Within DFT-r2SCAN, rhombohedral Sc₂RuFeO₆ (R3, rhombohedral) is found to have a mass per unit volume of 5.164 g/cc, an average nearest-neighbour interatomic distance of 2.015 Å, a lattice parameter along the a axis of 5.208 Å, a lattice constant c of 14.08 Å and an average Sc-site bond length (6 nearest neighbors) of 2.124 Å.

orthorhombic W₂MoO₉ (Cmmm, orthorhombic) (at 5 GPa) was studied in PBE0@PBE, where its theoretical energy gap equals 2.49 eV.

Within DFT-PBE, cubic barium titanate (Pm-3m, cubic) (+3% biaxial strain in the (001) plane, other dimensions held) is found to have an average nearest-neighbour interatomic distance of 2.213 Å, a d_min(O–first shell) of 2.014 Å and a d_max from O to its first coordination shell of 2.074 Å.

Within DFT-r2SCAN, 4H-silicon carbide is found to have a directional harmonic mean hole mass ⟨1/mh*⟩⁻¹ of 0.580 m_0. When it is measured, the hole mass is 1 m_e (4H, 300 K).